Simulation summary

We ran HSE06+D3(BJ) on Ga<sub>6</sub>S<sub>6</sub>TeSe<sub>2</sub> (C2/m) (remark: doubtful: it includes the strain energy of another functional's geometry) and found that its formation energy referenced to the R-3m phases of Ga<sub>2</sub>S<sub>2</sub>Te and Ga<sub>2</sub>S<sub>2</sub>Se is 14.10 meV per atom.